Simulation summary

formula & method & work of separation [J/m²] & shortest distance across [Å] & interface dipole [eV] \\
\hline
I41/amd TiO2(101) on Fm-3m CaF2(111) & r2SCAN+rVV10 & 0.66 & 2.07 & 1.33 \\